Calculated properties

| Compound | Theory | Energy relative to the starting structure [eV] |
|---|---|---|
| HfO2: polar orthorhombic HfO2 with 1 C, 1 Ti and 1 H added, and 1 Hf removed, in charge state +1, structure 85abba | PBEsol | -0.07 |
| Ge: germanium with 2 O and 1 Si added, structure 3ba686 | PBEsol | 0.90 |
| Si: the Si(001) surface with 1 B, 2 Cl and 1 H added, structure 5feb51 | r2SCAN | 0.40 |
| Ru: the Ru(0001) surface with 1 C, 1 Ru and 3 H added, structure 10b3a3 | PBEsol | -0.68 |
| TiN: the TiN(001) surface with 2 Cl and 1 H added, and 1 Ti removed, structure bf5c81 | r2SCAN | -1.33 |
| WS2: monolayer WS2 with 1 Au, 1 P and 1 W added, and 2 S removed, structure a56819 | PBEsol | -0.16 |
| AlN: AlN with 1 C, 1 Sc and 3 H added, and 1 Al removed, structure ecbf4f | PBEsol | -3.92 |
| SiC: 4H-SiC with 2 N added and 3 C removed, in charge state +2, structure eb425d | PBEsol | 0.01 |
| In2O3: In2O3 with 3 O and 1 H added, in charge state −1, structure d88ab1 | PBEsol | -0.29 |
| MoSe2: monolayer MoSe2 with 1 F, 2 Mo, 1 O and 2 H added, structure 6ccd2d | PBEsol | -4.78 |
| Al2O3: α-Al2O3 with 1 C, 1 N and 1 H added, and 1 Al removed, in charge state −1, structure ead434 | PBEsol | -0.89 |
| MoS2: monolayer MoS2 with 1 C and 1 H added, and 3 S removed, structure f3ffe8 | PBEsol | 0.36 |